DFT results

rhombohedral bismuth telluride (R3̄m), C substitutional on Bi (CBi) by DD-RSH-CAM → C–Te nearest-neighbour bond length for charge 0 2.11 angstrom, carbon displacement from the lattice site in the 0 charge state 1.25 angstrom, C–Te nearest-neighbour bond length for charge -1 2.18 angstrom, carbon displacement from the lattice site in the -1 charge state 0.84 angstrom
rhombohedral Sb2Te3 (R-3m), C on Sb's site by HSE06 → C–Te nearest-neighbour bond length for charge +1 2.06 angstrom, carbon displacement from the lattice site in the +1 charge state 1.39 angstrom, C–Te nearest-neighbour bond length for charge 0 2.08 angstrom, carbon displacement from the lattice site in the 0 charge state 1.39 angstrom, C–Te nearest-neighbour bond length for charge -1 2.08 angstrom, carbon displacement from the lattice site in the -1 charge state 1.51 angstrom